Simulation summary

## BN (F-43m), vacancy of N, charge 0, spin 1/2, about D2d symmetry, nucleus: B with 4 N at 1.56 Å, 2.48 Å from the atom with the most spin, mean of 4 alike
HSE results
remark: in a test radical the isotropic part was over 25% off the all-electron value
smallest-magnitude principal value of the ¹¹B hyperfine tensor: 6.39 MHz
middle ¹¹B hyperfine tensor eigenvalue (ordered by magnitude): 6.63 MHz
largest-magnitude principal value of A(¹¹B): 9.12 MHz
core-polarization contribution to the ¹¹B isotropic hyperfine coupling constant: -0.09 MHz

## diamond cubic Si (Fd-3m), B on Si's site next to interstitial Cr, charge +1, spin 2, about Cs symmetry, nucleus: B with 4 Si at 2.09 to 2.19 Å and 1 Cr at 2.23 Å, part of the defect, 2.23 Å from the atom with the most spin
HSE results
remark: in a test radical the isotropic part was over 25% off the all-electron value
smallest-magnitude principal value of the ¹¹B hyperfine tensor: -6.83 MHz
middle ¹¹B hyperfine tensor eigenvalue (ordered by magnitude): -9.30 MHz
largest-magnitude principal value of A(¹¹B): -12.6 MHz
core-polarization contribution to the ¹¹B isotropic hyperfine coupling constant: 0.54 MHz

## β-silicon nitride (P63/m, No. 176), Si-site B adjacent to Si-site C, charge +1, spin 1, about Cs symmetry, nucleus: B with 4 N at 1.55 to 1.61 Å, part of the defect, 1.61 Å from the atom with the most spin
HSE results
remark: in a test radical the isotropic part was over 25% off the all-electron value
smallest-magnitude principal value of the ¹¹B hyperfine tensor: -9.07 MHz
middle ¹¹B hyperfine tensor eigenvalue (ordered by magnitude): -17.0 MHz
largest-magnitude principal value of A(¹¹B): -17.5 MHz
core-polarization contribution to the ¹¹B isotropic hyperfine coupling constant: 1.38 MHz

## 4H-silicon carbide (P63mc, No. 186), Si-site B, 4H polytype, charge 0, spin 1/2, on the hexagonal site of Si, about Cs symmetry, nucleus: B with 3 C at 1.65 to 1.66 Å, part of the defect, 2.41 Å from the atom with the most spin
HSE results
remark: in a test radical the isotropic part was over 25% off the all-electron value
smallest-magnitude principal value of the ¹¹B hyperfine tensor: 1.01 MHz
middle ¹¹B hyperfine tensor eigenvalue (ordered by magnitude): -5.16 MHz
largest-magnitude principal value of A(¹¹B): -5.29 MHz
core-polarization contribution to the ¹¹B isotropic hyperfine coupling constant: -0.30 MHz